DFT results

According to LAK on r²SCAN geometries, a Zn atom (bonded to 4 O; 3.58 Å from the defect) at an O vacancy (charge 0; the missing O was bonded to 1 In and 3 Zn; nearest metals Zn at 1.5 Å, Zn at 1.7 Å, In at 1.9 Å, Zn at 2.5 Å and Zn at 3.6 Å) in amorphous In-Ga-Zn oxide (In:Ga:Zn = 1:1:4) (remark: such values missed their lab check; a learned potential made the glass) has a quadrupole coupling C_Q of ⁶⁷Zn of -19.8 MHz. According to HSE06 on r²SCAN geometries, a Zn atom (bonded to 3 O; 3.24 Å from the defect) at an O vacancy holding one H (charge -1; as H on metal; the missing O was bonded to 2 Ga and 1 Zn; nearest metals Ga at 1.6 Å, Zn at 2.0 Å, In at 3.0 Å, Zn at 3.2 Å and Zn at 3.4 Å) in amorphous oxide with a metal composition of In:Ga:Zn = 1:1:2 (remark: such values missed their lab check; a learned potential made the glass; it may ionize in a larger cell; metals trap two of the electrons, and in HSE06 such forms are almost never as stable as charge +1; includes a lasting rearrangement of the glass; the sign means little, as η is near 1) has a quadrupole coupling C_Q of ⁶⁷Zn of -49.6 MHz. At the r²SCAN level, a Zn atom (bonded to 4 O; 3.55 Å from the defect) at interstitial H (charge +1; as a hydroxyl; nearest metals In at 2.6 Å, In at 2.7 Å, In at 2.8 Å, Ga at 2.8 Å and In at 2.9 Å) in amorphous oxide with a metal composition of In:Ga:Zn = 3:1:2 (remark: such values missed their lab check; a learned potential made the glass; the sign means little, as η is near 1) shows a quadrupole coupling C_Q of ⁶⁷Zn of 22.3 MHz and a field-gradient asymmetry η of 0.91. At the HSE06 on r²SCAN geometries level, a Zn atom (bonded to 3 O and 1 H; to 4 O without the defect; 1.95 Å from the defect) at an O vacancy holding one H (charge -1; as H on metal; the missing O was bonded to 1 Ga and 3 Zn; nearest metals Ga at 1.8 Å, Zn at 1.9 Å, Zn at 2.2 Å, Zn at 2.6 Å and Zn at 3.3 Å) in amorphous oxide with a metal composition of In:Ga:Zn = 1:3:6 (remark: such values missed their lab check; a learned potential made the glass; metals trap two of the electrons, and in HSE06 such forms are almost never as stable as charge +1) shows a quadrupole coupling C_Q of ⁶⁷Zn of 32.1 MHz. According to LAK on r²SCAN geometries, a Zn atom (bonded to 4 O; to 5 O without the defect; 1.84 Å from the defect) at an O vacancy (charge 0; the missing O was bonded to 2 In and 2 Zn; nearest metals In at 1.4 Å, Zn at 1.8 Å, In at 2.4 Å, Zn at 2.8 Å and In at 3.8 Å) in a-InGaZnO₄ (remark: such values missed their lab check; a learned potential made the glass) has a quadrupole coupling C_Q of ⁶⁷Zn of 17.3 MHz. According to HSE06 on r²SCAN geometries, a Zn atom (bonded to 4 O; 3.98 Å from the defect) at an O vacancy (charge 0; the missing O was bonded to 1 In and 3 Zn; nearest metals In at 1.9 Å, Zn at 2.0 Å, Zn at 2.5 Å, Zn at 2.6 Å and Zn at 3.3 Å) in amorphous In-Zn oxide (In:Zn = 1:2) (remark: such values missed their lab check; a learned potential made the glass; the structure isn't a minimum in HSE06; includes a lasting rearrangement of the glass) has a quadrupole coupling C_Q of ⁶⁷Zn of 23.0 MHz. At the HSE06 on r²SCAN geometries level, a Zn atom (bonded to 5 O at 2.00 to 2.29 Å) in amorphous In-Zn oxide (In:Zn = 1:5) (defect-free, quenched sample 2) (remark: such values missed their lab check; a learned potential made the glass) shows a quadrupole coupling C_Q of ⁶⁷Zn of 14.6 MHz. According to r²SCAN, a Zn atom (bonded to 4 O; 2.38 Å from the defect) at interstitial H (charge -1; as a hydroxyl; nearest metals Zn at 2.2 Å, Zn at 2.4 Å, Zn at 2.4 Å, In at 2.6 Å and Zn at 2.7 Å) in amorphous In-Zn oxide (In:Zn = 1:3) (remark: such values missed their lab check; a learned potential made the glass; it may ionize in a larger cell; metals trap two of the electrons, and in HSE06 such forms are almost never as stable as charge +1; includes a lasting rearrangement of the glass) has a quadrupole coupling C_Q of ⁶⁷Zn of 15.8 MHz and a field-gradient asymmetry η of 0.48. According to LAK on r²SCAN geometries, a Zn atom (bonded to 4 O; 3.66 Å from the defect) at an O vacancy (charge +2; the missing O was bonded to 1 Ga and 3 Zn; nearest metals Ga at 2.1 Å, Zn at 2.2 Å, Zn at 2.4 Å, Zn at 3.1 Å and Zn at 3.1 Å) in amorphous Ga-Zn oxide (Ga:Zn = 1:2) (remark: such values missed their lab check; a learned potential made the glass) has a quadrupole coupling C_Q of ⁶⁷Zn of 40.7 MHz. According to LAK on r²SCAN geometries, a Zn atom (bonded to 5 O; 3.49 Å from the defect) at an O vacancy holding one H (charge +1; as H on metal; the missing O was bonded to 1 In, 1 Ga and 2 Zn; nearest metals Zn at 1.9 Å, In at 2.0 Å, Ga at 2.9 Å, Zn at 3.5 Å and Zn at 3.6 Å) in amorphous oxide with a metal composition of In:Ga:Zn = 5:1:6 (remark: such values missed their lab check; a learned potential made the glass; includes a lasting rearrangement of the glass) has a quadrupole coupling C_Q of ⁶⁷Zn of 14.2 MHz. At the r²SCAN level, a Zn atom (bonded to 4 O; 2.98 Å from the defect) at an O vacancy holding one H (charge -1; as H on metal; the missing O was bonded to 2 In and 1 Zn; nearest metals In at 1.6 Å, In at 2.1 Å, In at 2.2 Å, Zn at 2.6 Å and Zn at 3.1 Å) in amorphous oxide with a metal composition of In:Ga:Zn = 3:1:1 (remark: such values missed their lab check; a learned potential made the glass; it may ionize in a larger cell; metals trap two of the electrons, and in HSE06 such forms are almost never as stable as charge +1) shows a quadrupole coupling C_Q of ⁶⁷Zn of 20.8 MHz and a field-gradient asymmetry η of 0.89. According to LAK on r²SCAN geometries, a Zn atom (bonded to 4 O; 3.61 Å from the defect) at an O vacancy holding one H (charge -1; as H on metal; the missing O was bonded to 3 In; nearest metals In at 2.1 Å, In at 2.1 Å, In at 2.2 Å, Ga at 3.3 Å and In at 3.3 Å) in amorphous oxide with a metal composition of In:Ga:Zn = 2:1:2 (remark: such values missed their lab check; a learned potential made the glass; metals trap two of the electrons, and in HSE06 such forms are almost never as stable as charge +1; the sign means little, as η is near 1) has a quadrupole coupling C_Q of ⁶⁷Zn of 25.5 MHz. At the LAK on r²SCAN geometries level, a Zn atom (bonded to 4 O; 3.52 Å from the defect) at an O vacancy holding one H (charge +1; as H on metal; the missing O was bonded to 1 In and 3 Zn; nearest metals Zn at 1.7 Å, In at 2.2 Å, Zn at 2.4 Å, Zn at 2.5 Å and In at 3.3 Å) in amorphous In-Zn oxide (In:Zn = 1:1) (remark: such values missed their lab check; a learned potential made the glass) shows a quadrupole coupling C_Q of ⁶⁷Zn of 22.2 MHz. At the r²SCAN level, a Zn atom (bonded to 3 O; to 4 O without the defect; 1.73 Å from the defect) at an O vacancy (charge 0; the missing O was bonded to 1 Ga and 2 Zn; nearest metals Ga at 1.6 Å, Zn at 1.7 Å, Zn at 1.7 Å, Zn at 3.0 Å and Zn at 3.2 Å) in amorphous In-Ga-Zn oxide (In:Ga:Zn = 5:1:3) (remark: such values missed their lab check; a learned potential made the glass; the sign means little, as η is near 1) shows a quadrupole coupling C_Q of ⁶⁷Zn of 10.3 MHz and a field-gradient asymmetry η of 0.91. At the LAK on r²SCAN geometries level, a Zn atom (bonded to 4 O; 2.10 Å from the defect) at an O vacancy (charge +2; the missing O was bonded to 1 In, 1 Ga and 1 Zn; nearest metals Zn at 2.1 Å, Ga at 2.4 Å, In at 2.5 Å, In at 3.0 Å and Zn at 3.0 Å) in amorphous oxide with a metal composition of In:Ga:Zn = 4:2:3 (remark: such values missed their lab check; a learned potential made the glass) shows a quadrupole coupling C_Q of ⁶⁷Zn of -22.8 MHz. At the r²SCAN level, a Zn atom (bonded to 4 O and 1 H; to 4 O without the defect; 1.74 Å from the defect) at interstitial H (charge -1; as H on metal; nearest metals Ga at 1.7 Å, Zn at 1.7 Å, Ga at 2.5 Å, Zn at 2.7 Å and Ga at 3.0 Å) in amorphous oxide with a metal composition of In:Ga:Zn = 1:2:1 (remark: such values missed their lab check; a learned potential made the glass; usually not the lowest form at this charge; includes a lasting rearrangement of the glass; the sign means little, as η is near 1) shows a quadrupole coupling C_Q of ⁶⁷Zn of 11.1 MHz and a field-gradient asymmetry η of 0.94. At the LAK on r²SCAN geometries level, a Zn atom (bonded to 4 O; 2.56 Å from the defect) at interstitial H (charge +1; as a hydroxyl; nearest metals Ga at 2.5 Å, Zn at 2.6 Å, Zn at 2.6 Å, Zn at 2.7 Å and Zn at 2.7 Å) in amorphous oxide with a metal composition of In:Ga:Zn = 1:3:2 (remark: such values missed their lab check; a learned potential made the glass; the sign means little, as η is near 1) shows a quadrupole coupling C_Q of ⁶⁷Zn of 25.2 MHz. At the HSE06 on r²SCAN geometries level, a Zn atom (bonded to 5 O; 2.62 Å from the defect) at an O vacancy holding one H (charge +1; as H on metal; the missing O was bonded to 2 In and 1 Ga; nearest metals In at 2.1 Å, In at 2.4 Å, Zn at 2.6 Å, Ga at 2.7 Å and Zn at 3.1 Å) in amorphous oxide with a metal composition of In:Ga:Zn = 2:1:1 (remark: such values missed their lab check; a learned potential made the glass) shows a quadrupole coupling C_Q of ⁶⁷Zn of 2.1 MHz. At the r²SCAN with semicore states level, a Zn atom (bonded to 4 O at 1.89 to 2.08 Å) in amorphous oxide with a metal composition of In:Ga:Zn = 4:1:1 (quenched sample no. 3, free of defects) (remark: such values missed their lab check; a learned potential made the glass) shows a quadrupole coupling C_Q of ⁶⁷Zn of 34.7 MHz. At the LAK on r²SCAN geometries level, a Zn atom (bonded to 4 O; 3.10 Å from the defect) at an O vacancy holding two H (charge 0; as two H on metals; the missing O was bonded to 1 In and 2 Ga; nearest metals Ga at 1.8 Å, In at 2.1 Å, Ga at 2.5 Å, Zn at 3.3 Å and Ga at 3.4 Å) in amorphous In-Ga-Zn oxide (In:Ga:Zn = 2:3:1) (remark: such values missed their lab check; a learned potential made the glass) shows a quadrupole coupling C_Q of ⁶⁷Zn of -23.7 MHz.